{"compound": "Tl3MnBr5", "space_group": "C2/c", "method": "r2SCAN+U+rVV10", "max. atomic moment [μB]": 4.56, "magnetization [T]": 0.00, "energy gain of the FM state over the most stable alternative spin configuration [meV per magnetic atom]": -4}
{"compound": "CaNi2CoO6", "space_group": "C2/m, monoclinic", "method": "r2SCAN", "max. atomic moment [μB]": 1.59, "magnetization [T]": 0.00, "energy gain of the FM state over the most stable alternative spin configuration [meV per magnetic atom]": -7}
{"compound": "Rb2TaCl6", "space_group": "I4/mmm, tetragonal", "method": "r2SCAN+rVV10", "max. atomic moment [μB]": 0.53, "magnetization [T]": 0.00, "energy gain of the FM state over the most stable alternative spin configuration [meV per magnetic atom]": -7}
{"compound": "LiNiCrF6", "space_group": "P42nm, tetragonal", "method": "r2SCAN+U", "max. atomic moment [μB]": 2.41, "magnetization [T]": 0.12, "energy gain of the FM state over the most stable alternative spin configuration [meV per magnetic atom]": -6}